DFT results

La3ZrBi2Sb3 in No. 193 by r²SCAN+rVV10 -> magnetization M 0.00 μB per atom
Mg2AuZn3 in P63/mmc by r2SCAN -> magnetization M 0.00 μB per atom
Zr2NBr2 in No. 164 by r²SCAN+rVV10 -> magnetization M 0.00 μB per atom
LiSrAs in No. 62 by HSE06+D3 -> magnetization M 0.00 μB per atom
PtPb2 in No. 205 by PBE -> magnetization M 0.00 μB per atom
KLiBe2F6 in No. 79 by r²SCAN+rVV10 -> magnetization M 0.00 μB per atom
AlSe in P63/mmc by HSE06 -> magnetization M 0.00 μB per atom
NaGeSbTe3 in No. 156 by r²SCAN+rVV10 -> magnetization M 0.00 μB per atom
LiPd2H in No. 139 by PBEsol -> magnetization M 0.00 μB per atom
YTh3 in No. 166 by r2SCAN -> magnetization M 0.00 μB per atom
Ag4TeSeS6 in No. 8 by r2SCAN -> magnetization M 0.00 μB per atom
HgCrO4 in P21/c by r²SCAN+rVV10 -> magnetization M 0.00 μB per atom
lanthanum aluminum oxide (LaAlO3) in No. 140 by r2SCAN -> magnetization M 0.00 μB per atom
CaIn7Sn in No. 8 by r2SCAN -> magnetization M 0.00 μB per atom
LiZr2N2Br2 in No. 166 by rev-vdW-DF2 -> magnetization M 0.00 μB per atom
MgVO(PO4)F2 in No. 41 by r2SCAN -> magnetization M 0.00 μB per atom
LiPtBe2 in Fm-3m by PBE -> magnetization M 0.00 μB per atom
Li3IrAl4 in No. 160 by r2SCAN -> magnetization M 0.00 μB per atom
YIO4 in Pc by HSE06 -> magnetization M 0.00 μB per atom
Li2PtH4 in No. 139 by r2SCAN -> magnetization M 0.00 μB per atom
HoCuAl2 in R-3m by r2SCAN (remark: 4f moments left out) -> magnetization M 0.00 μB per atom
AlWO4 in No. 12 by r2SCAN -> magnetization M 0.00 μB per atom
Ni3Be2Si4 in No. 119 by r2SCAN -> magnetization M 0.00 μB per atom
Ti2CN in R-3m by r2SCAN -> magnetization M 0.00 μB per atom
Li4BaZn4 in No. 164 by r2SCAN -> magnetization M 0.00 μB per atom
BaSnP in No. 129 by r2SCAN -> magnetization M 0.00 μB per atom
SrRh2P2 in No. 139 by r2SCAN -> magnetization M 0.00 μB per atom
NaGeSbO5 in No. 15 by r2SCAN -> magnetization M 0.00 μB per atom
Pd2CuAgH2 in No. 65 by r2SCAN -> magnetization M 0.00 μB per atom
tungsten(V) oxytribromide (WOBr3) in No. 5 by r²SCANh -> magnetization M 0.00 μB per atom
Pt2Be in No. 139 by PBEsol -> magnetization M 0.00 μB per atom
Zr3InC in No. 221 by PBEsol -> magnetization M 0.00 μB per atom